{"compound": "In2O3 with an amorphous structure", "system": "O atom (of a hydroxyl; neighbours In at 2.12 Å (which has 6 O), In at 2.31 Å (6 O); H at 0.988 Å; 0.99 Å from the defect) at interstitial H (charge -1; as a hydroxyl; nearest metals In at 2.6 Å, In at 2.6 Å, In at 2.8 Å, In at 2.9 Å and In at 3.0 Å)", "method": "DFT (r2SCAN)", "remark": "not checked against measurements; a learned potential made the glass; it may ionize in a larger cell; metals trap two of the electrons, and in HSE06 such forms are almost never as stable as charge +1; includes a lasting rearrangement of the glass; without the cell's charged background, about 0.2 eV higher per unit of positive charge; with the core hole its sign may differ", "O 1s BE shift (initial state only) vs. mean O BE of the defect-free film [eV]": 0.62, "defect-induced initial-state shift in the O 1s binding energy of the same atom [eV]": 0.65}
{"compound": "CH3C(O)NCH* dissociation into CH3C(O)N* and CH* on Ni(111)", "method": "harmonic transition-state theory on RPBE//rev-vdW-DF2", "log10 of the forward rate coefficient in s⁻¹ at 200 °C": 1.8, "log10 of the forward rate coefficient in s⁻¹ at 300 °C": 3.8, "log10 of the forward rate coefficient in s⁻¹ at 400 °C": 5.2, "log10 of the site-normalized backward rate constant in s⁻¹ at unit coverages, 300 °C": -0.5}
{"compound": "a-InGaZnO4 (low density, 4.75 g/cc)", "system": "O atom (bonded to 2 In and 2 Zn; 3.16 Å from the defect) at interstitial H (charge -1; as a hydroxyl; nearest metals In at 2.5 Å, Zn at 2.6 Å, In at 2.8 Å, Zn at 2.8 Å and Zn at 2.8 Å)", "method": "DFT (r2SCAN)", "remark": "such values missed their lab check; a learned potential made the glass; metals trap two of the electrons, and in HSE06 such forms are almost never as stable as charge +1; includes a lasting rearrangement of the glass; the sign means little, as η is near 1", "¹⁷O QCC (C_Q) [MHz]": -1.72, "quadrupolar asymmetry parameter ηQ": 0.92}
{"compound": "reaction HCO(a) → CH(a) + O(a) on Al-terminated γ-TiAl(110)", "method": "harmonic transition-state theory on optB88-vdW//rev-vdW-DF2", "remark": "the same calculation in rev-vdW-DF2 missed its lab check on barriers", "log10 of the forward rate coefficient in s⁻¹ at 200 °C": 11.2, "log10 of the forward rate coefficient in s⁻¹ at 300 °C": 11.5, "log10 of the forward rate coefficient in s⁻¹ at 400 °C": 11.8, "log10 of the site-normalized backward rate constant in s⁻¹ at unit coverages, 300 °C": -8.3}
{"compound": "CH2C* decomposition to CHC* + H* on the Si termination of C49-TiSi2(021) in the a < c < b cell setting", "method": "r2SCAN+rVV10//rev-vdW-DF2", "remark": "the same calculation in rev-vdW-DF2 missed its lab check", "Ea from the adsorbed reactant [eV]": 0.88}
{"compound": "(-131) twin boundary in m-HfO2", "method": "hybrid DFT (HSE06)", "remark": "not checked against measurements", "grain boundary formation energy [J/m²]": 1.338}
{"compound": "PMe3 adsorbed on hydroxylated α-Al2O3(0001), with 15.3 bridging OH per nm²", "system": "coverage 0.73 per nm², intact", "method": "r2SCAN+rVV10", "closest nonbonded contact between adsorbate P and surface H [Å]": 2.43}
{"compound": "bare TiN(100) slab", "system": "reaction [C4H9S]* + Ru(EtCp)(dmpd) → dmpd* + [C4H9S]Ru(EtCp) (Ru(EtCp)(dmpd) = (2,4-dimethylpentadienyl)(ethylcyclopentadienyl)ruthenium) at a full inhibitor layer of butanethiol (bound by BuSH → C4H9S* + ½ H2; 5.6 per nm²), less one molecule per cell,, 1.78 nm² slab cell, gas phase at 10 Pa", "method": "transition-state theory on optB88-vdW//r2SCAN+rVV10", "remark": "not checked against measurements; from a constrained structure, not a true saddle; its electronic state is in doubt; the reference layer relaxed to a lower form; with estimated vibrations", "Ea(from adsorbed state, 250 °C) in the Arrhenius rate law [eV]": 5.80, "base-10 logarithm of the unimolecular rate constant from the adsorbed state in s⁻¹ at 250 °C": -42.3}
{"compound": "fluorinated wurtzite ZnO(10-10), with 11.9 F per nm²", "system": "reaction Zn* + 2 F* + N2H4(g) → Zn vacancy + ZnF2(N2H4)(g) at a top Zn atom (originally bonded to 4 F and 1 O), 1.34 nm² cell", "method": "RPBE//r2SCAN+rVV10", "remark": "not checked against measurements; the surface is metastable, as it has a lower form", "ΔE_rxn per atom removed (overall reaction) [eV]": 0.71}
{"compound": "gaseous GeF2(OH)", "system": "name: difluoro(hydroxo)germanium", "method": "binary-encounter-Bethe (BEB) theory on Hartree-Fock orbitals with an ωB97M-V threshold", "remark": "not checked against measurements", "total electron ionization cross section at 100 eV [Å²]": 6.05, "total electron ionization cross section at 200 eV [Å²]": 5.39, "total electron ionization cross section at 500 eV [Å²]": 3.48, "total electron ionization cross section at 1000 eV [Å²]": 2.19}
{"compound": "p(2×2)-O/Ir(111) (0.25 ML, fcc hollow)", "system": "surface Ir atom (bonded to 9 Ir, and to As of the adsorbate; 1.2 Å below the adsorbate-free surface's top heavy atom) beside intact adsorbed AsH3, surface coverage 0.98 nm⁻²", "method": "r2SCAN+rVV10", "shortest Ir–Ir bond length [Å]": 2.73, "largest bond length d(Ir–Ir) [Å]": 2.75, "bond length between surface Ir and adsorbate As [Å]": 2.38}
{"compound": "B(SH) + SH dissociation channel of the isolated B(SH)2 molecule", "method": "PBE0-D3(BJ)//ωB97X-D3(BJ)", "remark": "not checked against measurements", "0 K bond dissociation energy [eV]": 3.76}
{"compound": "CuCl* on Cu(111)", "method": "detailed balance with unit sticking on optB88-vdW//rev-vdW-DF2", "remark": "the same calculation in rev-vdW-DF2 missed its lab check on binding energies", "log10(k_des/s⁻¹) at 200 °C": -9.9, "log10(k_des/s⁻¹) at 300 °C": -5.4, "log10(k_des/s⁻¹) at 400 °C": -2.4}
{"compound": "Si(110):H (1 H per top Si)", "system": "etch step (*Si)SiCl3 + HCl(g) → *SiH + SiCl4(g) (HCl breaking the last Si-Si back bond; once the site has reacted with 2 HCl), periodic slab with a lateral area of 1.25 nm²", "method": "HSE06-D3(BJ)//r2SCAN+rVV10", "remark": "not checked against measurements; may include the relief of strain in an etched pit", "net energy change from isolated reactants to isolated products [eV]": -2.77}
{"compound": "Ag", "space_group": "Fm-3m", "system": "free-standing 0.71 nm thick (111) film, 3 atomic layers, 300 K, current along [10-1]", "method": "RPBE on rescaled r2SCAN geometries", "remark": "not checked against measurements", "conductance per unit width in the ballistic limit (Fermi energy shifted by -0.2 eV) [G₀/nm]": 8.16, "conductance per unit width in the ballistic limit (Fermi energy shifted by -0.1 eV) [G₀/nm]": 8.35, "conductance per unit width in the ballistic limit (Fermi energy shifted by +0.1 eV) [G₀/nm]": 8.58, "conductance per unit width in the ballistic limit (Fermi energy shifted by +0.2 eV) [G₀/nm]": 8.80}
{"compound": "wurtzite Al0.67Sc0.33N co-doped with Zn (8.33% of cation sites) and Si (8.33% of cation sites)", "system": "fully relaxed Al24Sc16Si4Zn4N48 supercell, one special quasi-random structure", "method": "r2SCAN+rVV10", "effective coordination number (ECN) of Al": 3.9, "mean bond length around Al [Å]": 1.900, "effective coordination number (ECN) of Sc": 3.9, "mean bond length around Sc [Å]": 2.071, "effective coordination number (ECN) of Si": 3.9, "mean bond length around Si [Å]": 1.784}